Simulation summary

Within HISS, a regular O atom (as a self-trapping site) near the interface of amorphous HfO2 on amorphous In3GaZn2O8 (5.3 Å into the amorphous HfO2 from interface 2, at a site bonded to 2 Hf) (remark: one site in one model; the carrier is trapped on other atoms nearby; the same calculation in HSE06 missed its lab check) is found to have a defect level (+1/0) above E_V of a-In3GaZn2O8 of 1.15 eV.